Q: What does r2SCAN meta-GGA give for Ta2CoSi2 [C2/m]?
A: The area of the smallest interface cell matching the AlN(0001) substrate to within 2% is 125 Å² and the misfit strain for the best simple lattice match to AlN(0001) is 15.5 %.

Q: What does HSE06 + SOC give for Al0.5Ga0.5As/GaAs0.875Sb0.125 on GaAs(001)?
A: The barrier height for electrons going from Al<sub>0.5</sub>Ga<sub>0.5</sub>As to GaAs<sub>0.875</sub>Sb<sub>0.125</sub> is -0.394 eV, the barrier height for holes going from Al<sub>0.5</sub>Ga<sub>0.5</sub>As to GaAs<sub>0.875</sub>Sb<sub>0.125</sub> is -0.506 eV, the computed bandgap of Al<sub>0.5</sub>Ga<sub>0.5</sub>As is 1.96 eV and the computed bandgap of GaAs<sub>0.875</sub>Sb<sub>0.125</sub> is 1.06 eV.

Q: What does r2SCAN+rVV10 give for NbSi<sub>2</sub>(10-11) deposited on ScTe(10-10)?
A: The interfacial work of separation is 0.992 J/m², the minimum atom–atom distance between film and substrate is 2.64 Å and the ΔΦ (NbSi<sub>2</sub> relative to ScTe) is 0.961 eV.

Task: estimate the r2SCAN+rVV10 result for Ta<sub>2</sub>C(10-10) deposited on LaP(100).
Answer: minimum atom–atom distance between film and substrate 2.50 Å and interface dipole barrier 0.802 eV

Q: What does r2SCAN+rVV10 with HSE06 band edges give for F-43m ZnSe(100) on P21/m HfSe3(001)?
A: The barrier height for holes going from ZnSe to HfSe<sub>3</sub> is 0.484 eV and the barrier height for electrons going from HfSe<sub>3</sub> to ZnSe is 2.00 eV.

Task: estimate the a dielectric-dependent hybrid + SOC result for the BaTiO<sub>3</sub>/LaGaO<sub>3</sub> interface (substrate: BaTiO<sub>3</sub>(001)) (remark: this method failed a lab check: barrier for electrons).
Answer: barrier height for electrons going from BaTiO<sub>3</sub> to LaGaO<sub>3</sub> 1.93 eV

Task: estimate the r2SCAN+rVV10 with HSE06 band edges result for a La<sub>2</sub>Hf<sub>2</sub>O<sub>7</sub>(110)/cubic CdSe(110) stack.
Answer: barrier height for holes going from La<sub>2</sub>Hf<sub>2</sub>O<sub>7</sub> to CdSe -1.25 eV and barrier height for electrons going from CdSe to La<sub>2</sub>Hf<sub>2</sub>O<sub>7</sub> 3.27 eV

Task: estimate the r2SCAN+rVV10 with HSE06 band edges result for P6/mmm ScB2(10-11) on P63/mmc Al5C3N(0001) (remark: this method failed a lab check: a barrier's change between two metals on one substrate).
Answer: Schottky barrier height for electrons 0.337 eV and Schottky barrier height for holes 1.96 eV

Q: What does r2SCAN+rVV10 give for NiAl(110) deposited on MoO<sub>3</sub>(100)?
A: The minimum atom–atom distance between film and substrate is 1.83 Å and the interface dipole barrier is -1.71 eV.

Task: estimate the r2SCAN+rVV10 result for Y<sub>2</sub>S<sub>3</sub>(10-1) deposited on Si(100).
Answer: minimum atom–atom distance between film and substrate 2.20 Å

Q: What does r2SCAN+rVV10 give for P63/mmc V2AlC(0001) on Cmcm DyCl3(021)?
A: The minimum atom–atom distance between film and substrate is 2.38 Å and the interface dipole barrier is 0.854 eV.

Q: What does r2SCAN+rVV10 give for RhSi(110) deposited on IrO<sub>2</sub>(110), coincidence cell 2?
A: The interfacial work of separation is 2.65 J/m², the minimum atom–atom distance between film and substrate is 1.68 Å and the ΔΦ (RhSi relative to IrO<sub>2</sub>) is -0.957 eV.

Task: estimate the r2SCAN+rVV10 result for TlErS<sub>2</sub>(0001) deposited on Ta<sub>3</sub>N<sub>5</sub>(001).
Answer: interfacial work of separation 0.416 J/m², minimum atom–atom distance between film and substrate 2.84 Å and interface dipole barrier 0.0674 eV

Task: estimate the r2SCAN+rVV10 with HSE06 band edges result for In(110)/GaP(100) (remark: this method failed a lab check: a barrier's change between two metals on one substrate).
Answer: Schottky barrier height for electrons 1.50 eV and Schottky barrier height for holes 0.714 eV
Experimentally, In on GaP has a Schottky barrier for holes of 1.04 eV ((110) face, laterally homogeneous, image-force corrected, I/V).

Q: What does r2SCAN meta-GGA give for Y<sub>2</sub>MgNi<sub>16</sub> [No. 160]?
A: The formation enthalpy is -0.19 eV atom⁻¹.

Q: What does r2SCAN+rVV10 give for CaMg<sub>2</sub>N<sub>2</sub>(0001) deposited on BaZnOS(110)?
A: The interfacial work of separation is 1.57 J/m², the minimum atom–atom distance between film and substrate is 2.03 Å and the interface dipole barrier is -1.02 eV.

Q: What does r2SCAN+rVV10 give for Pm-3m LaAlO3(110) on F-43m BP(110)?
A: The interfacial work of separation is 1.42 J/m², the minimum atom–atom distance between film and substrate is 1.48 Å and the interface dipole barrier is -1.68 eV.

Task: estimate the r2SCAN+rVV10 result for SrO(100) deposited on CdCN<sub>2</sub>(01-12).
Answer: interfacial work of separation 0.582 J/m², minimum atom–atom distance between film and substrate 2.29 Å and interface dipole barrier -0.959 eV

Task: estimate the r2SCAN+rVV10 with HSE06 band edges result for YSi(111)/hexagonal BN(0001), coincidence cell 2 (remark: this method failed a lab check: a barrier's change between two metals on one substrate).
Answer: Schottky barrier height for electrons 1.85 eV and Schottky barrier height for holes 3.67 eV

Task: estimate the r2SCAN+rVV10 result for the In(101)–Sn-terminated 211 MAX-type Zr<sub>2</sub>SnC(0001) interface.
Answer: interfacial work of separation 1.42 J/m², min(W<sub>sep</sub>, 2γ_metal) 1.03 J/m², contact angle 0 ° and separation between the metal and substrate slabs 2.94 Å

Q: What does HSE06 + SOC give for Si0.25Ge0.75/Si0.5Ge0.5 on Si0.5Ge0.5(001)?
A: The barrier height for electrons going from Si<sub>0.25</sub>Ge<sub>0.75</sub> to Si<sub>0.5</sub>Ge<sub>0.5</sub> is -0.146 eV, the barrier height for holes going from Si<sub>0.25</sub>Ge<sub>0.75</sub> to Si<sub>0.5</sub>Ge<sub>0.5</sub> is 0.266 eV, the computed bandgap of Si<sub>0.25</sub>Ge<sub>0.75</sub> is 0.848 eV and the computed bandgap of Si<sub>0.5</sub>Ge<sub>0.5</sub> is 0.968 eV.

Task: estimate the r2SCAN+rVV10 with HSE06 band edges result for P63/mmc MoTe2(0001) on I4/mmm Ba2ZrO4(001).
Answer: barrier height for holes going from MoTe<sub>2</sub> to Ba<sub>2</sub>ZrO<sub>4</sub> 0.398 eV and barrier height for electrons going from Ba<sub>2</sub>ZrO<sub>4</sub> to MoTe<sub>2</sub> -3.00 eV

Task: estimate the HSE06 with r2SCAN's spin-orbit shift result for a vertical MoTeS/Mo<sub>x</sub>W<sub>1−x</sub>S<sub>2</sub> (x = 0.25) heterostructure of monolayers.
Answer: computed bandgap of Mo<sub>0.25</sub>W<sub>0.75</sub>S<sub>2</sub> 2.05 eV and computed bandgap of MoTeS 1.49 eV

Task: estimate the r2SCAN+rVV10 with HSE06 band edges result for P21/c HfO2(11-1) on Fm-3m BaSe(100).
Answer: barrier height for holes going from HfO<sub>2</sub> to BaSe -2.43 eV and barrier height for electrons going from BaSe to HfO<sub>2</sub> 0.569 eV

Task: estimate the r2SCAN+rVV10 with HSE06 band edges result for TiN(100)/Sr<sub>2</sub>In<sub>2</sub>O<sub>5</sub>(100) (remark: this method failed a lab check: a barrier's change between two metals on one substrate).
Answer: Schottky barrier height for electrons 1.82 eV and Schottky barrier height for holes 0.473 eV

Task: estimate the r2SCAN+rVV10 result for TiAl(110) deposited on VFeSb(100) (remark: this method failed a lab check: work of separation).
Answer: interfacial work of separation 3.45 J/m²

Q: What does dielectric-dependent PBE0 give for the amorphous Ta<sub>2</sub>O<sub>5</sub>/4H-SiC insulator-semiconductor interface (remark: a learned potential made the glass)?
A: The computed insulator bandgap E<sub>g</sub> is 5.68 eV.

Q: What does r2SCAN with HSE06 band edges give for Nb<sub>3</sub>Ni deposited on amorphous SiO<sub>2</sub> (remark: a learned potential made the glass; doubtful)?
A: The Schottky barrier height for holes is 5.25 eV.

Q: What does HSE06 + SOC give for the In<sub>x</sub>Ga<sub>1−x</sub>As (x = 0.75)/In<sub>0.1875</sub>Al<sub>0.3125</sub>Ga<sub>0.5</sub>As<sub>0.8125</sub>P<sub>0.1875</sub> interface (substrate: In<sub>0.5</sub>Al<sub>0.5</sub>As(001))?
A: The barrier height for electrons going from In<sub>0.75</sub>Ga<sub>0.25</sub>As to In<sub>0.1875</sub>Al<sub>0.3125</sub>Ga<sub>0.5</sub>As<sub>0.8125</sub>P<sub>0.1875</sub> is 0.658 eV, the barrier height for holes going from In<sub>0.75</sub>Ga<sub>0.25</sub>As to In<sub>0.1875</sub>Al<sub>0.3125</sub>Ga<sub>0.5</sub>As<sub>0.8125</sub>P<sub>0.1875</sub> is 0.161 eV, the computed bandgap of In<sub>0.75</sub>Ga<sub>0.25</sub>As is 0.450 eV and the computed bandgap of In<sub>0.1875</sub>Al<sub>0.3125</sub>Ga<sub>0.5</sub>As<sub>0.8125</sub>P<sub>0.1875</sub> is 1.27 eV.

Task: estimate the r2SCAN+rVV10 result for Pmmn Ag3Sn(001) on Pna21 ZnCl2(110).
Answer: minimum atom–atom distance between film and substrate 2.60 Å and interface dipole barrier -1.44 eV

Task: estimate the r2SCAN meta-GGA result for Hf5Te4 [I4/m].
Answer: theoretical density 10.69 g/cc, energy above the convex hull of competing phases 27 meV/atom, cohesive energy (E<sub>coh</sub>) 5.26 eV atom⁻¹ and Fermi-level density of states 0.58 per eV per atom

Q: What does r2SCAN+rVV10 give for Pm-3m PrCd(110) on R-3m KNdTe2(10-14)?
A: The minimum atom–atom distance between film and substrate is 3.19 Å and the interface dipole barrier is 0.0754 eV.